Calculated properties

| Formula | Symmetry | System | Functional | Remark | Result |
|---|---|---|---|---|---|
| CuAl | #131 | - | HSE06 hybrid DFT | doubtful | density of electronic states g(E) within roughly 0.2 eV on either side of the Fermi level 0.188 states/eV per atom |
| NbNi2 | #63 | - | MN12-SX | - | density of electronic states g(E) within roughly 0.2 eV on either side of the Fermi level 0.347 states/eV per atom |
| Sr2Ru4Si3Ge | #38 | - | r2SCAN meta-GGA | - | density of electronic states g(E) within roughly 0.2 eV on either side of the Fermi level 0.364 states/eV per atom |
| Au7Sn | #225 | - | HSE12s | - | density of electronic states g(E) within roughly 0.2 eV on either side of the Fermi level 0.264 states/eV per atom |
| TiRu3C | #221 | - | optB86b-vdW | - | density of electronic states g(E) within roughly 0.2 eV on either side of the Fermi level 0.282 states/eV per atom; GH 176.1 GPa; E_VRH 437.0 GPa; C11 588.8 GPa; C12 127.5 GPa; C44 146.8 GPa |
| LaAg2Al2 | I4/mmm | at 6 GPa | PBEsol+SOC | - | density of electronic states g(E) within roughly 0.2 eV on either side of the Fermi level 0.639 states/eV per atom |
| Sb3Al2N5 | #119 | on the lattice of In3Al2N5 | AM05 | - | density of electronic states g(E) within roughly 0.2 eV on either side of the Fermi level 0.379 states/eV per atom |
| TaGeSi | #22 | - | HSE06 hybrid DFT | - | density of electronic states g(E) within roughly 0.2 eV on either side of the Fermi level 0.204 states/eV per atom |
| TaWGeSi3 | #99 | +1.6% biaxial strain in the (100) plane | DFT (PBEsol) | - | density of electronic states g(E) within roughly 0.2 eV on either side of the Fermi level 0.244 states/eV per atom; strain energy 8.414 meV per atom; avg. in-plane stress (+ = tension) 5.849 GPa |
| ZrSiNbN3 | P3m1 | - | revTPSS | - | density of electronic states g(E) within roughly 0.2 eV on either side of the Fermi level 0.282 states/eV per atom |
| ScRhAu2 | #123 | - | mBEEF | - | density of electronic states g(E) within roughly 0.2 eV on either side of the Fermi level 0.153 states/eV per atom |
| Nb2AuC | #160 | - | r2SCAN meta-GGA | - | density of electronic states g(E) within roughly 0.2 eV on either side of the Fermi level 0.662 states/eV per atom; Fermi-surface average of vF 4.008 10⁵ m/s; direction-averaged Drude plasma frequency 4.843 eV; free-carrier plasma energy in the ab plane 5.031 eV; ħω_p,c 4.443 eV; ρ × λ (directional average) 9.874 10⁻¹⁶ Ω m² |
| ZnSi | #166 | on the lattice of ZnAl | DFT-LDA | - | density of electronic states g(E) within roughly 0.2 eV on either side of the Fermi level 0.382 states/eV per atom |
| B2 YIr | Pm-3m | - | DFT (PBEsol) | doubtful | density of electronic states g(E) within roughly 0.2 eV on either side of the Fermi level 0.244 states/eV per atom; Fermi-surface average of vF 2.317 10⁵ m/s; direction-averaged Drude plasma frequency 3.293 eV |
| Cu3Si | #221 | on the lattice of Cu3Ge | r2SCAN+D3(BJ) | - | density of electronic states g(E) within roughly 0.2 eV on either side of the Fermi level 0.287 states/eV per atom; Fermi-surface average of vF 10.03 10⁵ m/s |
| HfAuCu4 | F-43m | -1% biaxial strain in the (001) plane | r2SCAN+SOC | - | density of electronic states g(E) within roughly 0.2 eV on either side of the Fermi level 0.500 states/eV per atom; strain energy 2.471 meV per atom; avg. in-plane stress (+ = tension) -2.972 GPa |
| CaRu2GeAs | #107 | -0.5% biaxial strain in the (100) plane | DFT-LDA | - | density of electronic states g(E) within roughly 0.2 eV on either side of the Fermi level 0.537 states/eV per atom |
| CaAlF6 | #225 | - | DFT (PBEsol) | - | density of electronic states g(E) within roughly 0.2 eV on either side of the Fermi level 1.377 states/eV per atom |
| ErPtBi | F-43m | +2% biaxial strain in the (001) plane | DFT (PBEsol) | doubtful | density of electronic states g(E) within roughly 0.2 eV on either side of the Fermi level 2.791 states/eV per atom; strain energy 9.083 meV per atom |
| Y2AgAuTe | #187 | at 6 GPa | HSE06 hybrid DFT | - | density of electronic states g(E) within roughly 0.2 eV on either side of the Fermi level 0.776 states/eV per atom |
| Sc2In2S | #166 | -1.5% uniaxial strain along [11-20], other dimensions held | HSE06 hybrid DFT | - | density of electronic states g(E) within roughly 0.2 eV on either side of the Fermi level 0.486 states/eV per atom; strain energy 1.867 meV per atom; uniaxial stress σ (positive in tension) -1.764 GPa |
| Y2Rh2Cu | Immm | - | AM05 | - | density of electronic states g(E) within roughly 0.2 eV on either side of the Fermi level 0.556 states/eV per atom |
| Pd4InGaAl4 | #12 | at 6 GPa | MS-PBEl | - | density of electronic states g(E) within roughly 0.2 eV on either side of the Fermi level 0.242 states/eV per atom |
| ZnIn2 | I4/mcm | on the lattice of AgIn2 | DFT (PBEsol) | - | density of electronic states g(E) within roughly 0.2 eV on either side of the Fermi level 0.380 states/eV per atom; direction-averaged Drude plasma frequency 8.966 eV; free-carrier plasma energy in the ab plane 8.938 eV; ħω_p,c 9.023 eV; ρ × λ (directional average) 8.473 10⁻¹⁶ Ω m²; basal-plane ρλ 8.488 10⁻¹⁶ Ω m² |
| ZrAlGe | #189 | - | DFT-LDA | - | density of electronic states g(E) within roughly 0.2 eV on either side of the Fermi level 0.659 states/eV per atom |
| Ti2ZnSi | P4/mmm | - | DFT-LDA | - | density of electronic states g(E) within roughly 0.2 eV on either side of the Fermi level 0.659 states/eV per atom; Fermi-surface average of vF 3.705 10⁵ m/s |
| Al2Cu | #12 | - | r2SCAN meta-GGA | - | density of electronic states g(E) within roughly 0.2 eV on either side of the Fermi level 0.290 states/eV per atom; direction-averaged Drude plasma frequency 8.342 eV; ρ × λ (directional average) 8.295 10⁻¹⁶ Ω m² |
| WNbC2 | #160 | - | HSE06 hybrid DFT | - | density of electronic states g(E) within roughly 0.2 eV on either side of the Fermi level 0.299 states/eV per atom; Fermi-surface average of vF 5.899 10⁵ m/s |
| LaNiAl4Ge2 | R-3m | -2% biaxial strain in the (0001) plane | DFT (PBEsol) | - | density of electronic states g(E) within roughly 0.2 eV on either side of the Fermi level 0.228 states/eV per atom; strain energy 9.131 meV per atom; avg. in-plane stress (+ = tension) -4.011 GPa |
| LiRh2Si | Fm-3m | - | r2SCAN meta-GGA | - | density of electronic states g(E) within roughly 0.2 eV on either side of the Fermi level 0.228 states/eV per atom; Fermi-surface average of vF 9.434 10⁵ m/s |
| CdNi2Si2 | #139 | - | TM | - | density of electronic states g(E) within roughly 0.2 eV on either side of the Fermi level 0.487 states/eV per atom |
| NbPt4 | #87 | - | optB86b-vdW | - | density of electronic states g(E) within roughly 0.2 eV on either side of the Fermi level 1.029 states/eV per atom |